Hf4Ir7Ge6 [No. 229] / r²SCAN / size of the Ge NMR quadrupolar coupling CQ 5.00 MHz / highest ν_NQR(Ge) 0.834 MHz
Ni5GeSb [No. 123] / r²SCAN / size of the Sb NMR quadrupolar coupling CQ 21.4 MHz / highest ν_NQR(Sb) 6.42 MHz
Sr2Pd4ZnSb3 [No. 115] / r²SCAN / size of the Zn NMR quadrupolar coupling CQ 10.3 MHz / highest ν_NQR(Zn) 3.08 MHz
Sr2Zn4In3Ge [No. 115] / r²SCAN / size of the Ge NMR quadrupolar coupling CQ 41.2 MHz / highest ν_NQR(Ge) 6.87 MHz
K2NiF4-type SrLaCoO4 [No. 107] / r2SCAN+U / size of the La NMR quadrupolar coupling CQ 42.0 MHz / highest ν_NQR(La) 9.00 MHz / Co-site Vzz -0.56 ×10²¹ V/m² / η of the EFG at Co 0.00 / size of the Co NMR quadrupolar coupling CQ 5.73 MHz / highest ν_NQR(Co) 1.23 MHz
BaThAs2 [No. 166] / r2SCAN+rVV10 / size of the Th NMR quadrupolar coupling CQ 530 MHz / highest ν_NQR(Th) 159 MHz / As-site Vzz 1.01 ×10²¹ V/m² / η of the EFG at As 0.00 / size of the As NMR quadrupolar coupling CQ 7.57 MHz / highest ν_NQR(As) 3.79 MHz
beta-CuSCN [No. 186] / r²SCAN / size of the S NMR quadrupolar coupling CQ 35.9 MHz / highest ν_NQR(S) 18.0 MHz
RbAuCl2 [No. 166] / r2SCAN+rVV10 / size of the Cl NMR quadrupolar coupling CQ 33.7 MHz / highest ν_NQR(Cl) 16.8 MHz
BaThI6 [Cc] / r2SCAN+rVV10 / size of the Th NMR quadrupolar coupling CQ 588 MHz / highest ν_NQR(Th) 161 MHz
CaGaI3 [C2/m] / r2SCAN+rVV10 / size of the Ga NMR quadrupolar coupling CQ 4.15 MHz / highest ν_NQR(Ga) 2.13 MHz
C13H15BrNO5Re [P-1] / r2SCAN+rVV10 / size of the Re NMR quadrupolar coupling CQ 806 MHz / highest ν_NQR(Re) 241 MHz / Br-site Vzz 26.4 ×10²¹ V/m² / η of the EFG at Br 0.12 / size of the Br NMR quadrupolar coupling CQ 197 MHz / highest ν_NQR(Br) 98.7 MHz
Sc2VGaN [No. 123] / r²SCAN / size of the V NMR quadrupolar coupling CQ 14.3 MHz / highest ν_NQR(V) 3.07 MHz / Ga-site Vzz -1.09 ×10²¹ V/m² / η of the EFG at Ga 0.00 / size of the Ga NMR quadrupolar coupling CQ 4.52 MHz / highest ν_NQR(Ga) 2.26 MHz